Calculated properties

Compound; Space group; System; Functional; Remark; Net spin on all the C atoms [electrons]; Net spin on all the N atoms [electrons]; Net spin on all the Si atoms [electrons]
4H-SiC; P63mc; nearest-neighbor N_i–N_i pair, 4H polytype, charge -1, spin 1/2, about C1 symmetry; HSE06 hybrid DFT; this charge is never the stable one; 0.38; 0.45; 0.17